Calculated properties

initially clean Cu(100) after adsorption of 1.0 Cl atoms per nm², reaction Cl(g) → Cl(surface), surface area of 1.01 nm² per cell by r2SCAN+rVV10 (remark: this method missed its lab check) → average reaction energy from zero to this coverage -3.79 eV
amorphous SiO2 with 4.1×10¹⁴ OH/cm², reaction O-H* + HfCp2Cl2 → O-Hf(C5H5)Cl2* + CpH (HfCp2Cl2 = dichlorobis(cyclopentadienyl)hafnium) at a full inhibitor layer of bis(dimethylamino)dimethylsilane (bound by SiMe2(NMe2)2 + H* → SiC4H12N* + C2H7N; 2.1 per nm²), supercell area 1.45 nm², p_gas = 10 Pa by transition-state theory on ωB97M-V//r2SCAN+rVV10 (remark: not checked against measurements; one patch of a glass that a learned potential made; the slab has a lower form; with estimated vibrations) → log10 of the net rate per site in s⁻¹ at 150 °C, for this reaction in the absence of competing ones -19.3, log10 of the net rate per site in s⁻¹ at 250 °C, for this reaction in the absence of competing ones -16.2, log10 of the net rate per site in s⁻¹ at 350 °C, for this reaction in the absence of competing ones -14.1
gas-phase dissociation Nb(vinyl)F4 → NbF4 + C2H3 by ωB97M-V//ωB97X-D3(BJ) (remark: not checked against measurements) → bond dissociation energy at 0 K 2.67 eV
LuPdIn (P-62m, No. 189) by r²SCAN (remark: not checked against measurements) → squared Drude plasma frequency (ħω_p)² along a 10.8 eV², cc component of the squared intraband plasma frequency, (ħω_p,cc)² 29.7 eV²
atomic B on Ni(111) by rev-vdW-DF2 → shortest B-Ni distance (adsorbate B, surface Ni) 1.85 Å
SiH3(NiPr2) adsorbed on Si(100)-(2×1), with one F on each dimer atom, coverage 0.85 per nm², intact by HSE06-D3//r2SCAN+rVV10 (remark: not checked against measurements; at best metastable, as a reacted form is lower in r2SCAN+rVV10) → electronic adsorption energy ΔE_ads, exothermic negative -0.57 eV
elementary step P2* → 2P* on the Ru(10-15) surface by rev-vdW-DF2 (remark: this method missed its lab check; the saddle has no imaginary mode on a rigid slab) → E_a from the adsorbed reactant 0.00 eV
Na–Pd pair (neutral atoms, isolated), lowest state found, impact parameter b = 0, vs. E_cm by scalar-relativistic Hartree-Fock (remark: not checked against measurements) → r_min at 1000 eV 0.4984 Å, r_min at 3000 eV 0.3295 Å
monoclinic Ga2O3, point defect As(O), O site with 3 Ga ligands, mean bond length 1.91 Å, net spin moment 1 μB when the charge is 0 and 0 μB when it is -1 by DD-r2SCAN + one-dimensional multiphonon theory with HSE06 coupling (remark: one charge is never the lowest (negative U); such values missed their lab check badly, and real capture can be far faster) → direct multiphonon electron capture cross-section at 300 K, charge state 0 1.7e-16 cm²
Nb–I pair (neutral atoms, isolated), lowest state found, impact parameter b = 0, vs. E_cm by scalar-relativistic LDA (remark: not checked against measurements) → r_min at 1000 eV 0.706 Å, r_min at 3000 eV 0.505 Å
CH3CHCH3(ads) → CH3CCH3(ads) + H(ads) on CoSi(100) with mixed Co/Si termination by harmonic transition-state theory on rev-vdW-DF2 (remark: this method missed its lab check on barriers) → log10 of the forward rate constant in s⁻¹ at 200 °C 8.8, log10 of the forward rate constant in s⁻¹ at 300 °C 9.5, log10 of the forward rate constant in s⁻¹ at 400 °C 10.0, log10 of the reverse reaction rate per site in s⁻¹ at unit coverages and 300 °C 11.5
Y2Al3Si2 (C2/m, No. 12), crystal structure from r²SCAN, cell edges b, c, a in order of increasing length by LAK + Boltzmann transport with a constant mean free path (remark: not checked against measurements) → Δρ_⊥/ρ_0 (orbital, averaged over three axes, Bλ = 100 T·nm) 1.3 %, Δρ_⊥/ρ_0 (orbital, averaged over three axes, Bλ = 1000 T·nm) 44 %, relative resistivity change from orbital motion in a longitudinal magnetic field, averaged over three axes at Bℓ = 100 T nm 0.96 %, relative resistivity change from orbital motion in a longitudinal magnetic field, averaged over three axes at Bℓ = 1000 T nm 32 %
3C-SiC (space group F-43m) doped with 1.8×10²¹ cm⁻³ Sb occupying 3.7% of the Si sites, periodically repeated neutral dopants, lattice constants fixed at the undoped r2SCAN values, no SOC by HSE06 on r2SCAN geometries (remark: this method missed its lab check) → optical effective mass of the undoped host in the rigid-band approximation at the same electron concentration 0.371 m₀, unscreened ħω_p (undoped host, rigid bands, same electron concentration) 2.58 eV
surface-hydroxylated (-111)-oriented monoclinic HfO2 carrying 2.3 terminally bound and 2.3 bridged OH per nm², reaction SiMe3(NMe2) → SiMe3* + NMe2* (with further changes of bonds; SiMe3(NMe2) = (dimethylamino)trimethylsilane), supercell area 1.31 nm², p_gas = 10 Pa by transition-state theory on optB88-vdW//r2SCAN+rVV10 (remark: r2SCAN+rVV10 missed its lab check on sticking probabilities; a lower path may exist; with estimated vibrations) → lg(k/s⁻¹) for the reaction starting from the adsorbed state, 250 °C 0.7
4H-SiC (P63mc, No. 186), (B(C) + H(i)) complex, 4H polytype, charge state 0, point group Cs by RPBE at r2SCAN's lattice → H–B bond length at the defect 1.197 Å
the gas-phase reaction SnEtCl3 → SnHCl3 + C2H4 by ωB97M(2)//PBE0-D3(BJ) (remark: not checked against measurements) → reaction enthalpy ΔH_r at T = 298 K 135.5 kJ/mol
gas-phase dissociative ionization e⁻ + InH(OtBu) → InH⁺ + OtBu + 2 e⁻ by CCSD(T)//ωB97X-D3(BJ) (remark: not checked against measurements) → E_th (thermochemical, 0 K) 10.01 eV
amorphous In-Ga-Zn oxide (In:Ga:Zn = 1:3:2), O atom (neighbours Ga at 1.87 Å (which has 4 O), Ga at 1.87 Å (4 O), Ga at 1.88 Å (4 O)), defect-free, quenched sample 4, 1 eV broadening, energy scale calibrated to ZnO's measured peak by r2SCAN with half a core hole (remark: such values missed their lab check; a learned potential made the glass) → leading-edge position of the O K-edge XAS at σ_abs = 0.25 Mb 533.32 eV, O K-edge XAS centroid (528–548 eV) 539.42 eV, O K-edge XAS peak position (1st of 2 peaks) 535.9 eV, absorption peak position E_peak at the O K edge (peak 2 of 2) 538.0 eV
gas-phase dissociative electron attachment e⁻ + AlMe2(dmp) → AlMe(dmp)⁻ + CH3, dmp: 3-dimethylaminopropyl by r2SCAN-D4//ωB97X-D3(BJ) (remark: not checked against measurements) → E_th (thermochemical, 0 K) 3.28 eV
polar orthorhombic (Pca21) Hf0.5Zr0.5O2 with Ga on 6.25% of the cation sites and compensating vacancies on 1.56% of the O sites, biaxially strained (0%) (001) film, single Hf15Zr15Ga2O63 SQS, coherent polarization reversal, O-crossing path through Pbcm (cation planes traversed) by HSE06 on r2SCAN+rVV10 geometries (remark: not checked against measurements) → ferroelectric switching barrier 174.1 meV per formula unit
SiO2 on the polar planes of SiC (4H polytype), Si atom (bonded to 4 C at 1.78 to 1.89 Å; 2.6 Å from the defect's centre; 3.6 Å into the 4H-SiC from the interface at the C face (000-1) of 4H-SiC) at interstitial C (charge 0; spin moment 2 μB; 6.1 Å into the 4H-SiC from the interface at the C face (000-1) of 4H-SiC) in a stack by PBEsol ΔSCF on HSE06 geometries (remark: atoms' shifts narrowly missed their lab check; one small model of the interface; the mean of any spin-split line; the frozen core made Si's shifts 12% too large in test molecules) → Si 2p core-level shift relative to the same atom in the defect-free structure -0.45 eV
wurtzite AlN with Sr on 4.17% of the cation sites and Hf on 4.17% of the cation sites, stress-free, one quasi-random Al44Sr2Hf2N48 cell by r2SCAN+rVV10 → effective coordination number around N 3.8, mean bond length at N sites 1.904 Å
F on O's site in amorphous In-Ga-Zn oxide (In:Ga:Zn = 4:2:3), at an O site originally bonded to Ga at 1.89 Å, Ga at 1.92 Å, In at 2.29 Å, In at 2.30 Å by HISS (remark: a learned potential made the glass; not checked against measurements; one site in one model) → reaction energy for filling the oxygen vacancy with ½F2 (charge state 0 → +1, Fermi level at the CBM, negative if favorable) -5.12 eV, reaction energy for filling the oxygen vacancy with ½F2 (charge state +2 → +1, Fermi level at the CBM, negative if favorable) -4.52 eV
Al2O3-covered, cation-terminated In0.5Ga0.5As(001), Ga dangling bond (backed by two As and one O) (charge +1; 0.9 Å into the In0.5Ga0.5As from the interface; nearest its centre are Ga at 0.0 Å, O at 1.8 Å and As at 2.4 Å) in a stack by PBEsol on HSE06 geometries (remark: atoms' shifts narrowly missed their lab check; one small model of the interface; the alloy is an ordered stand-in) → initial-state In 3d BE with the defect minus that without it, for one atom 4.2 Å from the defect center 0.16 eV, initial-state O 1s BE with the defect minus that without it, for one atom 4.3 Å from the defect center 0.23 eV, initial-state As 3d BE with the defect minus that without it, for one atom 4.3 Å from the defect center 0.19 eV, initial-state Ga 2p BE with the defect minus that without it, for one atom 4.3 Å from the defect center 0.26 eV
vacancy-compensated Sr-doped Pca2₁ HfO2 (Sr on 6.25% of cation sites, vacancies on 3.12% of O sites) with the dopants filling adjacent cation planes normal to b in turn, zero stress, Hf30Sr2O62 supercell, homogeneous switching with the polar and spacer layers exchanging roles by HSE06 on r2SCAN+rVV10 geometries (remark: not checked against measurements) → ferroelectric switching barrier 89.8 meV per formula unit
NH2 on Ge(100)-(2×1) with each dimer atom capped by a single H, molecular adsorption, coverage 0.78 nm⁻² by r2SCAN+rVV10 (remark: at best metastable, as a reacted form is lower in r2SCAN+rVV10; a bond of the surface opens) → sum of the net atomic Bader charges over the adsorbate -0.52 e, change in vacuum level on adsorption -0.18 eV, adsorbate spin magnetic moment from Hirshfeld partitioning (absolute value) 0.01 μ_B
polar orthorhombic (Pca21) Hf0.5Zr0.5O2 with Ti on 6.25% of the cation sites, biaxially strained (+2%) (001) film, one Hf15Zr15Ti2O64 special quasi-random supercell, monodomain state, direction 1 the long axis and direction 3 the polar axis, with P measured from fluorite by r2SCAN+rVV10 (remark: not checked against measurements) → stiffness coefficient C44 83 GPa, stiffness coefficient C55 60 GPa, stiffness coefficient C66 100 GPa
K adatom on freestanding h-BN monolayer with a one-ring, six-atom pore, 6 rim atoms each bonded to one H, at its adsorption site by r2SCAN+rVV10 (remark: this method missed its lab check) → d_⊥ from the sheet mid-plane 2.89 Å
interstitial H in a stack of amorphous SiO2 between TiN(001) electrodes with 1.7 more O per nm², 2.0 Å from the electrode's outer plane at interface 1, 8.6×10¹³ per cm² by GGA-PBEsol (remark: one site in one model; not checked against measurements) → formation energy at the metal gate Fermi level, chemical potential from H2 molecules -0.34 eV
AlSb, point defect H(i), charge state -1 by r²SCAN → interatomic distance r between H and its 2nd–5th closest Sb atoms 3.16 Å, radial force constant k_r between H and each of the 2nd to 5th closest neighbouring Sb atoms 0.7 eV/Å², interatomic distance r(H–Sb) to the 6th closest Sb atom 3.50 Å, H–Sb stretching force constant for the 6th nearest Sb atom 0.1 eV/Å²
wurtzite-structure GaN with an overall cation-site Sc fraction of 33.3% and the dopants placed only in every other basal plane, Ga32Sc16N48 periodic cell, no epitaxial constraint, relaxed lattice by GGA-PBEsol (remark: not checked against measurements) → electromechanical coupling factor kt² 5.4 %
Al/Sc co-doped o-HfO2 (nonpolar Pbcn, 6.25 cation% Al, 6.25 cation% Sc, 3.12% of O sites vacant for charge compensation), zero pressure, one Hf28Al2Sc2O62 SQS by r2SCAN+rVV10 → effective coordination number around O 2.9, mean bond length at O sites 2.060 Å